* silicon-rich a-SiN:H ([H] = 13 at.%, cell composition Si52N56H16), reaction Si-Si + HCl → Si-Cl + H-Si of one molecule with one Si-Si bond, at one 2.43 Å bond picked for a low transition state, with the attacked Si bonded to 1 H, 2 N and 1 Si, and the leaving Si to 3 N and 1 Si at angles of 91°, 98° and 145° to the bond: r2SCAN+rVV10 (remark: the glass is a bond-switching model) calculated supercell bandgap at the Γ point prior to insertion of the molecule 2.51 eV, calculated cell bandgap at the Γ point with the molecule adjacent, prior to reaction 2.49 eV, calculated transition-state band gap at Γ 2.15 eV, calculated Γ-point band gap of the product supercell 2.71 eV
* H-containing amorphous SiBCN (8 at.% H, simulated as Si28B24N54C8H10), reaction B-C + CH3OH → B-OCH3 + H-C of one molecule with one B-C bond, at one 1.42 Å bond picked for a low product, with the attacked B bonded to 1 N and 1 C, and the leaving C to 1 B and 2 Si at angles of 117° and 125° to the bond: r2SCAN+rVV10 (remark: the glass is a bond-switching model; this glass's gap and easiest reactions may be those of defects; the molecule splits at another bond first; the attacked bond doesn't fully break) calculated Γ-point band gap of the product supercell 2.48 eV
* amorphous-phase Si4O5N2, reaction Si-N + HBr → Si-Br + H-N of one molecule with one Si-N bond, one representative bond, length 1.73 Å, reacting Si center with 2 O and 2 N neighbors, departing N with 3 Si at 107° and 129° relative to the bond: PBE0-D3(BJ) on r2SCAN+rVV10 geometries (remark: a learned potential made the glass; the highest of 2 saddles; the attacked bond doesn't fully break) calculated transition-state band gap at Γ 5.32 eV
* amorphous ZrO2, reaction Zr-O + CH3OH → Zr-OCH3 + H-O of one molecule with one Zr-O bond, at one 2.18 Å bond picked for a low product, with the attacked Zr bonded to 6 O, and the leaving O to 4 Zr at angles of 100°, 103° and 106° to the bond: PBE0-D3(BJ) on r2SCAN+rVV10 geometries (remark: a learned potential made the glass; the attacked bond doesn't fully break) calculated transition-state band gap at Γ 5.95 eV, calculated Γ-point band gap of the product supercell 5.75 eV
* amorphous Zn2SiO4, reaction Zn-O + HF → Zn-F + H-O of one molecule with one Zn-O bond, at one 1.95 Å bond picked as typical, with the attacked Zn bonded to 4 O, and the leaving O to 1 Si and 2 Zn at angles of 109° and 135° to the bond: PBE0-D3(BJ) on r2SCAN+rVV10 geometries (remark: a learned potential made the glass; the attacked bond doesn't fully break) calculated Γ-point band gap of the product supercell 4.92 eV
* amorphous La2Si2O7, reaction Si-O + HF → Si-F + H-O of one molecule with one Si-O bond, at one 1.6 Å bond picked as typical, with the attacked Si bonded to 4 O, and the leaving O to 1 Si and 2 La at angles of 124° and 134° to the bond: PBE0-D3(BJ) on r2SCAN+rVV10 geometries (remark: a learned potential made the glass) calculated supercell bandgap at the Γ point prior to insertion of the molecule 6.96 eV
* amorphous-phase As2Se3, reaction As-As + HF → As-F + H-As of one molecule with one As-As bond, one 2.57 Å site chosen for a low transition-state energy, attacked As having 2 Se and 1 As nearest neighbours, leaving As having 2 Se and 1 As, at angles of 93° and 104° to the bond: PBE0-D3(BJ) on r2SCAN+rVV10 geometries (remark: a learned potential made the glass; the highest of 2 saddles) calculated transition-state band gap at Γ 2.13 eV
* amorphous-phase Si2N2O, reaction Si-N + HCl → Si-Cl + H-N of one molecule with one Si-N bond, one representative bond, length 1.76 Å, reacting Si center with 1 O and 3 N neighbors, departing N with 3 Si at 134° and 139° relative to the bond: r2SCAN+rVV10 (remark: a learned potential made the glass) calculated supercell bandgap at the Γ point prior to insertion of the molecule 4.11 eV, calculated cell bandgap at the Γ point with the molecule adjacent, prior to reaction 4.05 eV, calculated transition-state band gap at Γ 3.99 eV, calculated Γ-point band gap of the product supercell 4.10 eV